Formula  Symmetry  Case  Functional  Remark  top zone-centre optical mode [1/cm]
Rb2LiAlF6  P-3m1  ε_biax = -3% in the (11-20) plane  DFT-HSE06  without LO-TO splitting  731
NaRhSe2  P-3m1  -  DFT-PBEsol  doubtful; without LO-TO splitting  245
Zr3ZnC  Pm-3m  -  PET-MAD-S 1.6 (machine-learned potential)  without LO-TO splitting  591
Hf2Sn2PtS10  P-3m1  -  r²SCAN+rVV10  without LO-TO splitting  370
Ga2AlP2N  Cm  -  DFT (LDA)  without LO-TO splitting  686
GeSiO4  Cc  -  r²SCAN+D3(BJ)  without LO-TO splitting  1165
Na2TiTeO6  R3  -0.8% biaxial strain in the (0001) plane  DFT-PBEsol  without LO-TO splitting  680
SrCuO6I  P312  uniaxial [1-100] strain of +1.5%, laterally clamped  HISS  without LO-TO splitting  771
Ti2PdAl3  R-3m  -  DFT-HSE06  without LO-TO splitting  512
Hf2GaC  R-3m  -  DFT-PBEsol  without LO-TO splitting  606
SrIrRhO6  P312  -  DFT-r2SCAN  without LO-TO splitting  690
Sc2B2AlN5  R3m  -  DFT-PBEsol  without LO-TO splitting  819
Mo2IrRh  P4/mmm  ε_biax = +2.4% in the (001) plane  MACE-MPA-0 (machine-learned potential)  without LO-TO splitting  129
ScZr2Si  I-4m2  on the lattice of ScZr2Al  PET-OMAD-S (machine-learned potential)  without LO-TO splitting  240
VSn2Se6  R-3  -  r²SCAN+D3(BJ)  not the ground state; doubtful; without LO-TO splitting  228
Ga4B2PSb5  P3m1  -  DFT-r2SCAN  without LO-TO splitting  566
Ti6InSn  Pm-3  -  DFT-PBEsol  without LO-TO splitting  315
In4AlSb5  I-4m2  -  DFT-r2SCAN  without LO-TO splitting  305
TlCdInCl6  P312  -  DFT-PBEsol  without LO-TO splitting  260
NaHg2GaTe4  I-42m  -  MACE-MPA-0 (machine-learned potential)  without LO-TO splitting  181
LaOsSi3  I4mm  ε_biax = -3% in the (001) plane  DFT-PBEsol  without LO-TO splitting  424
Sr2YLaIr  P4/mmm  -  DFT-HSE06  without LO-TO splitting  156
kotulskite (PdTe)  -  uniaxial [1-100] strain of +2.4%, laterally clamped  PET-OMat-S (machine-learned potential)  without LO-TO splitting  167
Ag2Ga2GeO6  C2/m  at a pressure of 9 GPa  PET-OMAD-S (machine-learned potential)  without LO-TO splitting  646
ZnIr2Ga  Fm-3m  -  DFT-PBEsol  without LO-TO splitting  223
WAl  P4/mmm  -  EAM (force field)  doubtful: it relaxed to a cell whose proportions differ from the given one's by over 8%; without LO-TO splitting  285
CdZn3S4  P-4m2  lattice parameters set to CdZn3Se4 values  Stillinger-Weber (force field)  without LO-TO splitting  405
Sr2BiSbO6  R-3  -  MACE-MPA-0 (machine-learned potential)  without LO-TO splitting  671
Cs5H3F2  C2/m  -1.2% biaxial strain in the (001) plane  DFT-PBEsol  without LO-TO splitting  678
Na3O4F  I4/mmm  -  HSEsol  without LO-TO splitting  1286
In3Al2As4Sb  R3m  -  PET-OMat-S (machine-learned potential)  without LO-TO splitting  345
CaSnSb2O8  Cmmm  -  DFT-HSE06  without LO-TO splitting  788